the reaction MoH2* + H* → MoH* + H2* on Mo/Si-terminated tetragonal MoSi2(110); optB88-vdW//rev-vdW-DF2 (remark: this method puts whole depositions too far uphill); surface reaction energy ΔE, each adsorbate in its own cell: 0.66 eV
pristine p(2×2)-reconstructed Si(100) with buckled dimers, N atom (bonded to C and Ta) of intact adsorbed Ta(NtBu)(NEt2)3, θ = 0.42 nm⁻²; r²SCAN on r²SCAN+rVV10 geometries (remark: at best metastable, as a reacted form is lower); ground-state Bader charge of N: -1.18 e; Bader charge on N in the core-hole state, including the charge of the hole: -1.10 e; core-hole-induced increase in the adsorbate's Bader electron count (overestimates CT): 0.37
pristine (0001) facet of α-phase Al2O3, F atom (in F3S; bonded to S; F-S 1.56 Å; one of 2 alike) of reacted SF4 (split into F3S (on O) and F (on Al)), θ = 0.73 nm⁻²; r²SCAN+rVV10 (remark: other products may be lower); height h above the top non-H atom of the adsorbate-free slab: 2.0 Å
In-Ga-O in the amorphous phase (In:Ga at. ratio 1:2), O atom (bonded to 3 In and 1 Ga; to 2 In and 1 Ga without the defect; 2.75 Å from the defect) at interstitial H (charge -1; as H on metal; nearest metals Ga at 1.7 Å, In at 1.9 Å, Ga at 3.0 Å, Ga at 3.3 Å and In at 3.3 Å); r²SCAN (remark: not checked against measurements; a learned potential made the glass; usually not the lowest form at this charge; without the cell's charged background, about 0.2 eV higher per unit of positive charge; with the core hole its sign may differ); O 1s binding energy shift in the initial-state approximation, relative to the O mean in the pristine film: 0.03 eV; initial-state chemical shift of the O 1s XPS binding energy from the same atom's defect-free value: -0.01 eV
monoclinic (P21/c) ZrO2 with Ge on 3.12% of the cation sites and Ti on 3.12% of the cation sites, stress-free, one quasi-random Zr30GeTiO64 cell; HSE06 on r²SCAN+rVV10 geometries (remark: not checked against measurements); energy relative to the polar orthorhombic Pca2_1 phase: -59.7 meV per formula unit
clean Ir(111) single-crystal surface, ordered monolayer of the thiol C11H24S (R-SH → RS* + ½ H2, R = undecyl), 4.49 molecules/nm², 2 per cell; rev-vdW-DF2 (remark: this kind of calculation missed its lab check); monolayer height, measured from the uncoated surface's highest atom to the molecules' highest atom with H omitted: 13.1 Å
cubic Y2O3 [Ia-3], Ge on Y's site next to Si on Y's site, charge -2, C1 symmetry, local vibrational mode: the 3rd highest of 3, mainly a stretch of O-Si; HSE06 at r²SCAN's lattice (remark: its lab check passed, but had no case like this); harmonic vibrational wavenumber: 721 cm⁻¹
amorphous In-Zn oxide (In:Zn = 5:1), O atom (bonded to 3 In and 1 Zn; 3.84 Å from the defect) at two interstitial H from a split H2 (charge 0; as one H on metal and a hydroxyl; the metals nearest to either H are In at 1.8 Å, Zn at 2.3 Å, Zn at 2.4 Å, In at 2.8 Å and In at 2.8 Å); LAK on r²SCAN geometries (remark: such values missed their lab check; a learned potential made the glass; the sign means little, as η is near 1); ¹⁷O NMR quadrupolar coupling parameter C_Q: 4.02 MHz
VN [P-6m2], manganese replacing vanadium; optB86b-vdW on r²SCAN geometries; μ(Mn): 0 Bohr magnetons
Ag [Fm-3m], under uniaxial tension along [111], all other stress components relaxed; r²SCAN; smallest Christoffel matrix eigenvalue ρv² over all directions at 5% tensile strain: 9.1 GPa; smallest Christoffel matrix eigenvalue ρv² over all directions at 7.5% tensile strain: 3.9 GPa
InP, manganese replacing indium, charge -1, spin 5/2, about Td symmetry, nucleus: In with 4 P at 2.55 to 2.56 Å, 7.22 Å from the atom with the most spin, mean of 12 alike; r²SCAN on HSE06 geometries; Voronoi atomic spin population ρ: 0.000 electrons
amorphous In-Ga-Zn oxide (In:Ga:Zn = 2:3:1), O atom (bonded to 1 In and 2 Ga at 1.86 to 2.27 Å), defect-free, quenched sample 5; LAK on r²SCAN geometries (remark: such values missed their lab check; a learned potential made the glass); ¹⁷O NMR quadrupolar coupling parameter C_Q: 5.28 MHz